Compound & Case & Theory & Remark & Mo 3d5/2 BE (vs. E$_{F}$, one-point calibration to experiment) [eV] & XPS chemical shift of Mo 3d5/2 from the substrate component [eV] \\
\hline
p(2×1)-O/Mo(110) (0.5 ML, threefold hollow) & surface Mo atom (bonded to 2 O and 10 Mo, and to Cl of the adsorbate; 1.1 Å below the adsorbate-free surface's top heavy atom; one of 2 alike) beside the adsorbed product of the step TiCl4 → TiCl3* + Cl*, coverage 0.89 per nm² & RPBE ΔSCF on r2SCAN+rVV10 geometries & its lab check passed, but had no case like this; the product may have lower forms & 228.29 & 0.39 \\